DFT results

* HfGeO3(0001) surface (R-3): r2SCAN+rVV10 ionization potential 5.83 eV